{"compound": "CaY2P", "space_group": "R-3m", "method": "r²SCAN+rVV10", "plasma energy [eV]": 2.36, "RMS Fermi velocity [×10⁵ m/s]": 3.07, "product of electrical resistivity ρ and carrier mean free path λ [×10⁻¹⁶ Ω m²]": 28.0, "minimum plasma frequency [eV]": 1.91, "largest principal plasma frequency [eV]": 2.56, "electrical resistivity times electron mean free path (ρ·λ) for transport along the best axis [×10⁻¹⁶ Ω m²]": 24.2}
{"compound": "rhombohedral SrPdPtIn", "space_group": "R3m", "method": "r2SCAN", "plasma energy [eV]": 5.25, "RMS Fermi velocity [×10⁵ m/s]": 7.61, "product of electrical resistivity ρ and carrier mean free path λ [×10⁻¹⁶ Ω m²]": 14.4, "minimum plasma frequency [eV]": 3.07, "largest principal plasma frequency [eV]": 6.05, "electrical resistivity times electron mean free path (ρ·λ) for transport along the best axis [×10⁻¹⁶ Ω m²]": 11.4}